| compound | system | theory | remark | result |
|---|---|---|---|---|
| aqueous-phase scission of the germanium–oxygen bond in GeH(SiH3)2-OH (a molecular model for SiGe) by HCl | reactants plus 3 explicit H2O, preformed etchant complex conc. 1 M, associative mechanism | ωB97M-V/C-PCM//B3LYP-D4 | this method missed its lab check | ΔG of the reactant complex vs. separated reactants (25 °C) 5.9 kJ mol⁻¹; G(TS1) − ΣG(isolated reactants) at 25 °C (Ge–Cl bond formation and 2 H transfers) 15.8 kJ mol⁻¹; free energy of the adduct intermediate relative to the isolated reactants at 25 °C -22.9 kJ mol⁻¹; Gibbs energy ΔG of the post-reactive complex relative to the reactants at infinite separation (25 °C) -21.0 kJ mol⁻¹ |
| the aqueous cleavage of the Sn-O bond of Sn(CH3)(OH)2-OSn(OH)2CH3 (a cluster model of a tin-oxo resist) by HF | 3 further explicit waters, etchant at 1 mol/L, a path on which the metal first binds the new group | ωB97M-V/SMD//B3LYP-D4 | this method missed its lab check; includes the metal's uptake of water; the metal may hold too few waters; forms with a further bridge, which can be much lower, were left out | ΔG of the reactant complex vs. separated reactants (25 °C) -20.4 kJ mol⁻¹; Gibbs free energy of the first transition state (Sn-F bond formation) relative to the separated reactants at 25 °C -8.7 kJ mol⁻¹; ΔG(INT) relative to isolated reactants (bond unbroken, new metal-bound group other than H₂O, T = 25 °C) -51.5 kJ mol⁻¹; Gibbs energy at 25 °C of the second transition state, where the tin–oxygen bond breaks, referenced to infinitely separated reactants -26.3 kJ mol⁻¹; Gibbs energy ΔG of the post-reactive complex relative to the reactants at infinite separation (25 °C) -34.7 kJ mol⁻¹ |
| the aqueous oxidation of the Ge-Ge bond of Ge(GeH3)3-GeH3 (a cluster model of germanium) by H2SO5 | 3 further explicit waters, etchant at 1 mol/L, its parts already together, one-step oxidation | ωB97M-V/SMD//B3LYP-D4 | this method missed its lab check | ΔG of the reactant complex vs. separated reactants (25 °C) 26.8 kJ mol⁻¹; Gibbs energy ΔG of the post-reactive complex relative to the reactants at infinite separation (25 °C) -344.8 kJ mol⁻¹ |
| Si-H bond oxidation of SiF3-H by H2O2/HF in water | microsolvated by 3 additional waters, 1 M etchant with its components preassociated, oxidation via a stepwise route | ωB97M-V/C-PCM//B3LYP-D4 | this method missed its lab check | ΔG of the reactant complex vs. separated reactants (25 °C) 25.6 kJ mol⁻¹; free energy of TS1 (Si–O formation with H transfer) relative to the isolated reactants at 25 °C 40.2 kJ mol⁻¹; free energy of the adduct intermediate relative to the isolated reactants at 25 °C 33.3 kJ mol⁻¹; G_rel of TS2 (H–O formation, Si–H and O–O scission, 25 °C, zero at isolated reactants) 85.3 kJ mol⁻¹; Gibbs energy ΔG of the post-reactive complex relative to the reactants at infinite separation (25 °C) -470.8 kJ mol⁻¹ |
| the aqueous cleavage of the Si-H bond of Si(OH)3-H by F⁻ with NH4⁺ | 3 further explicit waters, etchant at 1 mol/L, its parts already together, associative path | PBE0-D3(BJ)/SMD//B3LYP-D4 | this method missed its lab check | ΔG of the reactant complex vs. separated reactants (25 °C) 7.2 kJ mol⁻¹; Gibbs free energy of the first transition state (Si-F bond formation) relative to the separated reactants at 25 °C 36.6 kJ mol⁻¹; free energy of the adduct intermediate relative to the isolated reactants at 25 °C 28.2 kJ mol⁻¹; ΔG(TS2, Si–H cleavage + H transfer) vs. separated reactants at 25 °C 69.8 kJ mol⁻¹; Gibbs energy ΔG of the post-reactive complex relative to the reactants at infinite separation (25 °C) -63.3 kJ mol⁻¹ |
| aqueous cleavage of the Si-Si bond of SiHF-Si on an edge of a ten-atom silicon cage capped with H, as on a (100) face (a cluster model of silicon), by water (helped by NH3) | 3 added explicit waters, c(etchant) = 1 mol/L, along the associative path | r²SCAN-D4/SMD//B3LYP-D4 | this method missed its lab check | ΔG of the reactant complex vs. separated reactants (25 °C) 27.9 kJ mol⁻¹; free energy of TS1 (Si–O formation with H transfer) relative to the isolated reactants at 25 °C 23.4 kJ mol⁻¹; G(first intermediate, adduct) − G(separated reactants) at 25 °C 7.5 kJ mol⁻¹; G_rel of intermediate 2 after bond scission and attachment of a new group to the center (25 °C, reference: separated reactants) 13.9 kJ mol⁻¹; ΔG‡ for H transfer via TS3 measured from the separated reactants at 25 °C 7.7 kJ mol⁻¹; Gibbs energy ΔG of the post-reactive complex relative to the reactants at infinite separation (25 °C) -65.7 kJ mol⁻¹ |
| the aqueous cleavage of the Si-N bond of Si(OH)3-NHSiH3 (a cluster model of silicon nitride) by water | 4 further explicit waters, in pure water, associative path | ωB97M-V/C-PCM//B3LYP-D4 | this method missed its lab check | ΔG of the reactant complex vs. separated reactants (25 °C) 14.5 kJ mol⁻¹; Gibbs free energy of the first transition state (Si-O bond formation) relative to the separated reactants at 25 °C 83.7 kJ mol⁻¹; G(first intermediate, adduct) − G(separated reactants) at 25 °C 82.5 kJ mol⁻¹; relative free energy at 25 °C of the adduct formed as the second intermediate, with the sum of the isolated reactants set to zero 89.9 kJ mol⁻¹; ΔG(INT3, adduct) vs. separated reactants at 25 °C 32.4 kJ mol⁻¹; Gibbs free energy of the fourth transition state (Si-N bond cleavage) relative to the separated reactants at 25 °C 32.1 kJ mol⁻¹ |
| aqueous cleavage of the Si-O bond of Si(SiH3)3-OH (a cluster model of silicon) by F⁻ | 3 added explicit waters, c(etchant) = 1 mol/L, along the associative path | ωB97M-V/C-PCM//B3LYP-D4 | this method missed its lab check | ΔG of the reactant complex vs. separated reactants (25 °C) 17.5 kJ mol⁻¹; Gibbs energy ΔG of the post-reactive complex relative to the reactants at infinite separation (25 °C) 80.8 kJ mol⁻¹ |
| splitting of the B–O bond of B(OH)2-OSi(OH)3 (a molecular model of borosilicate glass) on reaction with H3PO4 in water | 1 extra explicit H2O, 1 M etchant, associative mechanism | LC-ωPBE-D3(BJ)/SMD//B3LYP-D4 | this method missed its lab check | ΔG of the reactant complex vs. separated reactants (25 °C) 8.1 kJ mol⁻¹; Gibbs free energy of the first transition state (B-O bond formation) relative to the separated reactants at 25 °C 41.5 kJ mol⁻¹; free energy of the adduct intermediate relative to the isolated reactants at 25 °C 34.7 kJ mol⁻¹; ΔG_TS2 (B-O breaking + H transfer, T = 25 °C, relative to the free reactants) 45.4 kJ mol⁻¹; Gibbs energy ΔG of the post-reactive complex relative to the reactants at infinite separation (25 °C) 20.6 kJ mol⁻¹ |
| the aqueous cleavage of the Si-O bond of Si(OH)3-OSi(CH3)3 (a cluster model of a silylated oxide or low-k film) by F⁻ | 3 further explicit waters, etchant at 1 mol/L, associative path | PBE0-D3(BJ)/SMD//B3LYP-D4 | this method missed its lab check | ΔG of the reactant complex vs. separated reactants (25 °C) 7.4 kJ mol⁻¹; Gibbs free energy of the first transition state (Si-F bond formation) relative to the separated reactants at 25 °C 57.8 kJ mol⁻¹; free energy of the adduct intermediate relative to the isolated reactants at 25 °C 43.2 kJ mol⁻¹; Gibbs energy at 25 °C of the second transition state, where the silicon–oxygen bond breaks, referenced to infinitely separated reactants 76.1 kJ mol⁻¹; Gibbs energy ΔG of the post-reactive complex relative to the reactants at infinite separation (25 °C) 34.2 kJ mol⁻¹ |
| aqueous oxidation of the Si-Si bond of Si(OH)3-SiH2PH2 (a cluster model of phosphorus-doped silicon) by peracetic acid | 3 more waters included explicitly, 1 mol dm⁻³ etchant, oxidation proceeds stepwise | ωB97M-V/SMD//B3LYP-D4 | this method missed its lab check | ΔG of the reactant complex vs. separated reactants (25 °C) 15.6 kJ mol⁻¹; free energy of TS1 (Si–O formation with H transfer) relative to the isolated reactants at 25 °C 75.4 kJ mol⁻¹; G(first intermediate, adduct) − G(separated reactants) at 25 °C 62.6 kJ mol⁻¹; relative free energy at 25 °C of the adduct formed as the second intermediate, with the sum of the isolated reactants set to zero 45.8 kJ mol⁻¹; third-transition-state Gibbs energy measured from the separated reactants, for formation of the Si-O bond, breaking of the Si-Si and O-O bonds and transfer of H, 25 °C 72.7 kJ mol⁻¹; Gibbs energy ΔG of the post-reactive complex relative to the reactants at infinite separation (25 °C) -537.8 kJ mol⁻¹ |
| the aqueous cleavage of the Si-H bond of SiH(GeH3)(OH)-H (a cluster model of SiGe) by OH⁻ | 3 further explicit waters, etchant at 1 mol/L, associative path | ωB97M-V/C-PCM//B3LYP-D4 | this method missed its lab check | ΔG of the reactant complex vs. separated reactants (25 °C) -17.5 kJ mol⁻¹; Gibbs free energy of the first transition state (Si-O bond formation) relative to the separated reactants at 25 °C 34.3 kJ mol⁻¹; G(first intermediate, adduct) − G(separated reactants) at 25 °C -4.0 kJ mol⁻¹; Gibbs energy at 25 °C of the second transition state, where the silicon–hydrogen bond breaks, referenced to infinitely separated reactants 34.5 kJ mol⁻¹; G_rel of intermediate 2 after bond scission and attachment of a new group to the center (25 °C, reference: separated reactants) 12.1 kJ mol⁻¹; ΔG‡ for H transfer via TS3 measured from the separated reactants at 25 °C 16.6 kJ mol⁻¹ |
| acid hydrolysis of the Si–C bond in the low-k organosilicate cluster model Si(OH)3-CH3 by aqueous H3O⁺ | dissociative route in 1 M etchant with 2 extra explicit solvent waters | ωB97M-V/SMD//B3LYP-D4 | this method missed its lab check; probably too high, as the hydronium must stay beside the bond | ΔG of the reactant complex vs. separated reactants (25 °C) 23.5 kJ mol⁻¹; Gibbs energy of the first transition state relative to the separated reactants (Si-C breaks and H transfer, 25 °C) 164.0 kJ/mol; Gibbs energy of the first intermediate relative to the separated reactants (with the bond broken and nothing in its place, 25 °C) 124.8 kJ/mol; free-energy change at 25 °C from the separated reactants to the second intermediate (in which the bond is broken and the site left vacant) 137.3 kJ mol⁻¹; free-energy change from the separated reactants to the third transition state at 25 °C (formation of the Si-O bond and transfer of 2 H) 145.6 kJ mol⁻¹; Gibbs energy ΔG of the post-reactive complex relative to the reactants at infinite separation (25 °C) -54.3 kJ mol⁻¹ |
| In–N bond cleavage in InCl2(H2O)-NHIn(OH)2(H2O) (a cluster model of InN) by F⁻ in aqueous solution | 3 additional explicit H₂O, etchant at 1 mol L⁻¹, path starting with binding of the new group at the metal center | LC-ωPBE-D3(BJ)/SMD//B3LYP-D4 | this method missed its lab check; includes the metal's uptake of water; the metal may hold too few waters; forms with a further bridge, which can be much lower, were left out | ΔG of the reactant complex vs. separated reactants (25 °C) -12.8 kJ mol⁻¹; Gibbs free energy of the first transition state (In-F bond formation) relative to the separated reactants at 25 °C 13.4 kJ mol⁻¹; ΔG(INT) relative to isolated reactants (bond unbroken, new metal-bound group other than H₂O, T = 25 °C) -21.4 kJ mol⁻¹; Gibbs energy at 25 °C of the second transition state, where the indium–nitrogen bond breaks, referenced to infinitely separated reactants 52.4 kJ mol⁻¹; Gibbs energy ΔG of the post-reactive complex relative to the reactants at infinite separation (25 °C) -31.7 kJ mol⁻¹ |
| acid hydrolysis of the Si-H bond of SiH2(GeH3)-H (a cluster model of SiGe) with H3O⁺ in aqueous solution | microsolvated by 3 additional H2O, c(etchant) = 1 mol/L, direct path without an adduct | PBE0-D3(BJ)/SMD//B3LYP-D4 | this method missed its lab check; probably too high, as the hydronium must stay beside the bond | ΔG of the reactant complex vs. separated reactants (25 °C) 30.2 kJ mol⁻¹; Gibbs energy of activation Δ‡G from separated reactants (silicon–oxygen bond formation, silicon–hydrogen bond cleavage and 3 hydrogen transfers, T = 25 °C) 126.0 kJ mol⁻¹; Gibbs energy ΔG of the post-reactive complex relative to the reactants at infinite separation (25 °C) -7.2 kJ mol⁻¹ |
| aqueous cleavage of the Si-C bond of SiH-CH2 at a corner of the cage Si4(CH2)6, whose other corners bear H (a cluster model of SiC) by HF | microsolvated by 3 additional H2O, c(etchant) = 1 mol/L, direct path without an adduct | PBE0-D3(BJ)/SMD//B3LYP-D4 | this method missed its lab check | ΔG of the reactant complex vs. separated reactants (25 °C) 25.2 kJ mol⁻¹; Gibbs energy of the first transition state relative to the separated reactants, 2 H transfers, 25 °C 176.9 kJ mol⁻¹; free energy ΔG_int at 25 °C of the reaction intermediate prior to bond scission relative to the free reactants 176.6 kJ mol⁻¹; Gibbs energy of the second transition state relative to the separated reactants (Si-F forms and Si-C breaks, 25 °C) 194.1 kJ/mol; Gibbs energy ΔG of the post-reactive complex relative to the reactants at infinite separation (25 °C) -54.7 kJ mol⁻¹ |
| attack of acetic acid on the Si-N bond of the silicon nitride model cluster Si(OH)3-N(SiH3)2 in aqueous solution, cleaving that bond | 3 added explicit waters, c(etchant) = 1 mol/L, along the associative path | ωB97M-V/SMD//B3LYP-D4 | this method missed its lab check | ΔG of the reactant complex vs. separated reactants (25 °C) 14.2 kJ mol⁻¹; Gibbs free energy of the first transition state (Si-O bond formation) relative to the separated reactants at 25 °C 80.5 kJ mol⁻¹; free energy of the adduct intermediate relative to the isolated reactants at 25 °C 45.8 kJ mol⁻¹; Gibbs energy at 25 °C of the second transition state, where the silicon–nitrogen bond breaks, referenced to infinitely separated reactants 48.4 kJ mol⁻¹; Gibbs energy ΔG of the post-reactive complex relative to the reactants at infinite separation (25 °C) 7.8 kJ mol⁻¹ |
| the aqueous cleavage of the Si-N bond of SiF2-NH in the ring SiF2NH(SiH2NH) (a cluster model of silicon nitride) by OH⁻ | 3 further explicit waters, etchant at 1 mol/L, associative path | ωB97M-V/C-PCM//B3LYP-D4 | this method missed its lab check | ΔG of the reactant complex vs. separated reactants (25 °C) 37.9 kJ mol⁻¹; free energy of TS1 (Si–O formation with H transfer) relative to the isolated reactants at 25 °C 36.5 kJ mol⁻¹; free energy of the adduct intermediate relative to the isolated reactants at 25 °C -56.5 kJ mol⁻¹; Gibbs energy change from the separated reactants to transition state 2 (Si–N bond scission accompanied by 2 hydrogen transfers) at 25 °C -53.0 kJ mol⁻¹; Gibbs energy ΔG of the post-reactive complex relative to the reactants at infinite separation (25 °C) -158.2 kJ mol⁻¹ |
| the aqueous oxidation of the Si-Si bond of Si(SiH3)3-SiH3 (a cluster model of silicon) by H2O2 with NH3 | 3 further explicit waters, etchant at 1 mol/L, its parts already together, multistep oxidation | r²SCAN-D4/SMD//B3LYP-D4 | this method missed its lab check | ΔG of the reactant complex vs. separated reactants (25 °C) 27.9 kJ mol⁻¹; free energy ΔG_int at 25 °C of the reaction intermediate prior to bond scission relative to the free reactants 50.4 kJ mol⁻¹; free energy of the second transition state (formation of the Si-O bond with cleavage of the Si-Si and O-O bonds) with respect to the isolated reactants at 25 °C 41.1 kJ mol⁻¹; Gibbs energy ΔG of the post-reactive complex relative to the reactants at infinite separation (25 °C) -439.1 kJ mol⁻¹ |
| aqueous Si-Si bond oxidation by H2O2 with added HCl in the Si(SiH3)3-SiH3 cluster used to model silicon | one-step oxidation by 1 molar preassociated etchant with 3 added explicit waters | PBE0-D3(BJ)/SMD//B3LYP-D4 | this method missed its lab check | ΔG of the reactant complex vs. separated reactants (25 °C) 29.4 kJ mol⁻¹; activation Gibbs energy ΔG‡ with respect to separated reactants, 2 Si–O bonds forming as Si–Si and O–O bonds break, with 2 H transfers, 25 °C 120.5 kJ mol⁻¹; Gibbs energy ΔG of the post-reactive complex relative to the reactants at infinite separation (25 °C) -420.4 kJ mol⁻¹ |